DFT results

Sr2Mg(BO3)2 (C2/m)
functional: HSE06 with spin-orbit coupling where it matters, over all directions
conduction-band effective mass: 0.57 m_0

CdBeSe2 (cadmium beryllium selenide) (No. 115)
functional: r2SCAN+rVV10, without spin-orbit coupling, over all directions
conduction-band effective mass: 0.18 m_0

diopside (CaMgSi2O6) (C2/c)
functional: HSE06 with spin-orbit coupling where it matters, over all directions
conduction-band effective mass: 0.45 m_0

BiNbO4 (Pnna)
functional: r2SCAN+rVV10
conduction-band effective mass: 1.28 m_0

Ag8InGa7O16 (C2/m), carriers: electrons
functional: HSE06 with spin-orbit coupling where it matters, over all directions
conduction-band effective mass: 0.37 m_0

AcAlO3 (Pm-3m)
functional: r2SCAN+rVV10
conduction-band effective mass: 0.45 m_0

Y4O4S3 (No. 38)
functional: HSE06 with spin-orbit coupling where it matters, over all directions
conduction-band effective mass: 0.40 m_0

MgTeO4 (No. 13)
functional: r2SCAN, without spin-orbit coupling, over all directions
conduction-band effective mass: 0.40 m_0